We ran r2SCAN meta-GGA on HfZrNi6 [P63/mmc, No. 194] and found that its number of 5d electrons per hafnium atom in filled states is 3.2, its centre of gravity of the occupied Hf 5d states with respect to the Fermi energy is -3.24 eV, its number of 4d electrons per zirconium atom in filled states is 3.2, its centre of gravity of the occupied Zr 4d states with respect to the Fermi energy is -3.49 eV, its number of 3d electrons per nickel atom in filled states is 8.9 and its centre of gravity of the occupied Ni 3d states with respect to the Fermi energy is -2.31 eV. When CsEuZnO3 [Cmcm] is calculated with r2SCAN meta-GGA, the number of 5p electrons per cesium atom in filled states is 5.9, the barycentre of the filled part of the Cs 5p band referenced to the valence band edge Ev is -8.29 eV, the number of 5d electrons per europium atom in filled states is 1.3, the barycentre of the filled part of the Eu 5d band referenced to the valence band edge Ev is -3.23 eV, the number of 4f electrons per europium atom in filled states is 6.3 and the barycentre of the filled part of the Eu 4f band referenced to the valence band edge Ev is -1.06 eV. When Ba3Sr4Sn4 [Immm, No. 71] is calculated with r2SCAN meta-GGA, the number of 5p electrons per barium atom in filled states is 6.0, the barycentre of the filled part of the Ba 5p band referenced to the valence band edge Ev is -14.36 eV, the number of 5s electrons per tin atom in filled states is 1.7, the barycentre of the filled part of the Sn 5s band referenced to the valence band edge Ev is -6.55 eV, the number of 5p electrons per tin atom in filled states is 4.2 and the barycentre of the filled part of the Sn 5p band referenced to the valence band edge Ev is -1.13 eV. When Y3AuTe2 [Fddd, No. 70] is calculated with r2SCAN+rVV10, the number of 5p electrons per tellurium atom in filled states is 4.6 and the centre of gravity of the occupied Te 5p states with respect to the Fermi energy is -3.94 eV.